Calculated properties

orthorhombic YLu3Zr2P6 [Amm2]
functional: HSE06
volume: 20.2 Å³ per atom